Simulation summary

PET-OMAD-S (machine-learned potential) predicts that delafossite CoPdO2 in No. 166 (+2% biaxial strain parallel to (0001), zero out-of-plane strain) has a ΔE vs. the undeformed cell of 11.30 meV/atom and a mean in-plane stress (negative in compression) of 8.546 GPa.

MACE-MPA-0 (machine-learned potential) gives MoTiHf2Si2 in No. 11 ((010) in-plane biaxial strain of -2.4%) a ΔE vs. the undeformed cell of 15.01 meV/atom and a mean in-plane stress (negative in compression) of -5.654 GPa.

PET-MAD-S 1.6+D3(BJ) (machine-learned potential) predicts that KNaGeF6 in F-43m (-1% biaxial strain in the (001) plane) has a ΔE vs. the undeformed cell of 0.907 meV/atom and a mean in-plane stress (negative in compression) of -1.062 GPa.

RPBE predicts that NiTa3Si4 in No. 6 ((001) in-plane biaxial strain of -4.5%) has a ΔE vs. the undeformed cell of 37.06 meV/atom and a mean in-plane stress (negative in compression) of -9.855 GPa.

rigid-ion Morse (force field) gives Ti3SrBa2O9 in No. 25 (uniaxial [001] strain of -2.4%) (remark: doubtful) a ΔE vs. the undeformed cell of 3.459 meV/atom and a longitudinal stress in uniaxial tension (+) or compression (−) of -3.757 GPa.

MACE-MPA-0 (machine-learned potential) gives ordered Ba0.75Sr0.25Te in No. 221 (uniaxial [110] strain of +2%) a ΔE vs. the undeformed cell of 2.120 meV/atom and a longitudinal stress in uniaxial tension (+) or compression (−) of 0.794 GPa.

GGA-PBEsol predicts that Si4Ge3Sn in Pm (+2% biaxial strain in the (001) plane, other dimensions held) (remark: doubtful) has a ΔE vs. the undeformed cell of 9.802 meV/atom.

GGA-PBEsol gives ZnC2Se2 in Pc (+1.2% biaxial strain in the (010) plane) a ΔE vs. the undeformed cell of 1.010 meV/atom and a mean in-plane stress (negative in compression) of 1.343 GPa.